Calculated properties

Q: What does DFT-PBEsol give for Cl substituting for Se in KMo3Se3 (P63/m) (1 in 12) (remark: doubtful)?
A: The substitution energy is 0.70 eV.

Q: What does optB88-vdW give for antimony on the tellurium site (Sb(Te)) (site 2 of 4) in TaW₃Se₄Te₄ (P3m1, #156) (1 out of 12) (remark: doubtful: it includes the strain energy of another functional's geometry)?
A: The substitution energy is 1.18 eV.

Q: What does DFT (r2SCAN) give for silicon on the aluminum site (Si(Al)) (next to 8 Al and 4 Mo) in NbMoAl₆ (P4/mmm, #123) (1 out of 24) (remark: doubtful: it includes the strain energy of another functional's geometry)?
A: The substitution energy is 0.58 eV.

Q: What does DFT-PBEsol give for Si substituting for Al (site 2 of 4) in InGaAl2N4 (Cm) (1 in 8)?
A: The substitution energy is 1.75 eV.

Task: estimate the DFT-PBEsol result for Ti substituting for Zr in rock-salt ZrN (Fm-3m) (1 in 16).
Answer: substitution energy 0.43 eV

Q: What does rSCAN give for arsenic on the sulfur site (As(S)) in SnPtSSe₃ (P3m1, #156) (1 out of 4) (remark: doubtful: it includes the strain energy of another functional's geometry)?
A: The substitution energy is 1.30 eV.

Q: What does DFT-PBEsol give for gallium on the silicon site (Ga(Si)) in trichromium silicide (Pm3̄n, #223) (1 out of 8)?
A: The substitution energy is 1.27 eV.

Q: What does MACE-MPA-0 (machine-learned potential) give for arsenic on the sulfur site (As(S)) in Sn₂S₃Te (R3̄m, #166) (1 out of 12)?
A: The substitution energy is 1.21 eV.

Task: estimate the DFT (r2SCAN) result for tungsten on the titanium site (W(Ti)) in hexagonal titanium diboride (1 out of 8).
Answer: substitution energy 2.40 eV

Task: estimate the DFT-PBE result for silver on the lead site (Ag(Pb)) in Li₃Pb (Fm3̄m, #225) (1 out of 8) (remark: doubtful: it includes the strain energy of another functional's geometry).
Answer: substitution energy 0.51 eV

Q: What does rev-vdW-DF2 give for Pb substituting for Sb (3-fold site) in Sb2S3 (C2/m) (1 in 12)?
A: The substitution energy is 0.12 eV.

Task: estimate the DFT-PBEsol result for lead on the lithium site (Pb(Li)) in ilmenite LN (1 out of 8) (remark: doubtful: it includes the strain energy of another functional's geometry).
Answer: substitution energy 4.17 eV